trigonal BiSb3Te4I4 [P3m1, No. 156] was studied in r²SCAN+D3(BJ), where its hole mass (harmonic mean over directions) equals 0.750 m_e, its highest zone-centre vibration of the computed cell equals 175.2 cm⁻¹ and its energy of mixing from BiTeI and SbTeI in the P3m1 structure equals -0.348 meV/atom.

Ba2ICl3 [Cm] was studied in r²SCAN+rVV10 (remark: doubtful), where its hole mass (harmonic mean over directions) equals 1.624 m_e.

CaRhO6Br [P312] was studied in LAK, where its hole mass (harmonic mean over directions) equals 2.028 m_e.

Within OFR2, orthorhombic SrPtH4 [Immm, No. 71] is found to have a hole mass (harmonic mean over directions) of 0.474 m_e.

rhombohedral Mg2HgZn2Se5 [R3m, No. 160] was studied in DFT-PBEsol, where its hole mass (harmonic mean over directions) equals 0.257 m_e, its shear modulus (Hill average) equals 17.58 GPa, its Young's modulus (Hill average) equals 47.53 GPa, its elastic constant C11 equals 78.36 GPa and its elastic constant C12 equals 42.44 GPa.

Within DFT-PBEsol, cubic RbLiSeO4 [F-43m, No. 216] (remark: doubtful) is found to have a hole mass (harmonic mean over directions) of 2.273 m_e.

Within vdW-DF-cx, monoclinic Rb2ThSnS4 [P2/m, No. 10] (remark: doubtful) is found to have a hole mass (harmonic mean over directions) of 0.555 m_e.

rhombohedral Ga4Al3Sb4As3 [R3m, No. 160] was studied in TASK, where its hole mass (harmonic mean over directions) equals 0.171 m_e.

orthorhombic Rb2TlSbO4 [Imm2, No. 44] was studied in DFT-PBEsol (remark: doubtful), where its hole mass (harmonic mean over directions) equals 1.167 m_e.

Within N12, orthorhombic GaAl4P5 [Imm2, No. 44] is found to have a hole mass (harmonic mean over directions) of 0.351 m_e.

rhombohedral LiAlS2 [R-3m, No. 166] was studied in r²SCAN+D4 (remark: doubtful), where its hole mass (harmonic mean over directions) equals 0.804 m_e.

Within DFT-PBEsol, rhombohedral LiLaS2 [R3m, No. 160] is found to have a hole mass (harmonic mean over directions) of 0.773 m_e.

Within LAK, Rb3VO4 [P-43m] (remark: doubtful) is found to have a hole mass (harmonic mean over directions) of 2.543 m_e.

orthorhombic HgP2 [Pna21, No. 33] was studied in HLE17, where its hole mass (harmonic mean over directions) equals 0.532 m_e.

Within DFT (LDA), rhombohedral CaCP2 [R-3m, No. 166] is found to have a hole mass (harmonic mean over directions) of 0.172 m_e, an elastic constant C11 of 38.49 GPa, an elastic constant C12 of 29.97 GPa, an elastic constant C13 of 33.90 GPa and an elastic constant C33 of 80.50 GPa.

Within DFT-PBEsol, tetragonal LiBrF4 [I-4, No. 82] is found to have a hole mass (harmonic mean over directions) of 5.241 m_e, a shear modulus (Hill average) of 4.24 GPa, a Young's modulus (Hill average) of 10.87 GPa, an elastic constant C11 of 26.62 GPa and an elastic constant C12 of -4.13 GPa.

vacancy-ordered double perovskite Cs2ZrBr6 [Fm-3m, No. 225] was studied in r²SCAN+rVV10 (remark: doubtful), where its hole mass (harmonic mean over directions) equals 1.220 m_e.

Within DFT-r2SCAN, HgAlSBr [P3m1] is found to have a hole mass (harmonic mean over directions) of 0.678 m_e.

trigonal YHfNbO6 [P-31c, No. 163] was studied in DFT-PBEsol (remark: doubtful: two programs disagree under PBEsol), where its hole mass (harmonic mean over directions) equals 2.031 m_e.

Cs2Li3At5 [C2/m] was studied in DFT-PBEsol, where its hole mass (harmonic mean over directions) equals 0.651 m_e, its shear modulus (Hill average) equals 5.26 GPa, its Young's modulus (Hill average) equals 13.64 GPa, its Poisson's ratio (Hill average) equals 0.296 and its longitudinal speed of sound in a polycrystal equals 1.814 km/s.

tetragonal CsKMg2As2 [P4mm, No. 99] was studied in DFT-r2SCAN, where its hole mass (harmonic mean over directions) equals 0.654 m_e.

Within LMBJ, orthorhombic CsNa2H3 [Immm, No. 71] is found to have a hole mass (harmonic mean over directions) of 1.944 m_e.

orthorhombic Ra3SrO4 [Cmmm, No. 65] was studied in DFT-r2SCAN, where its hole mass (harmonic mean over directions) equals 0.892 m_e.

BaAg2HfSe3S [P1] was studied in DFT-PBEsol (remark: doubtful: the cells may differ in a second way, such as a distortion that only some of them made, so their differences needn't come from the stated change), where its hole mass (harmonic mean over directions) equals 0.425 m_e and its energy of mixing from BaAg2HfSe4 and BaAg2HfS4 in the I222 structure equals -2.279 meV/atom.